Computed values

With optB88-vdW//rev-vdW-DF2, we obtain for the reaction IrCp(CO)2* → Ir(cyclo[CCHCHCHCH])(CO)2* + H* on Ir(111) precovered with 5.0 O per nm² (slab cell with a surface area of 1.61 nm²) (remark: the same calculation in rev-vdW-DF2 missed its lab check on clean surfaces' barriers; an adsorbate's ring lies on the surface, and has nearly left its metal) an activation barrier relative to the adsorbed reactant of 0.68 eV.